{"formula": "α-cristobalite SiO2(101) with 4.9 OCH3 per nm²", "case": "reaction Ru(tmm)(CO)3 → Ru(tmm)(CO)2* + CO (Ru(tmm)(CO)3 = tricarbonyl(trimethylenemethane)ruthenium), 1.63 nm² cell", "xc": "r2SCAN+rVV10", "remark": "not checked against measurements", "reaction energy to the adsorbed products, relative to the separated reactants [eV]": 0.96, "reaction energy to the fully separated products, referenced to the separated reactants [eV]": 1.12, "desorption energy of the gaseous by-product [eV]": 0.16}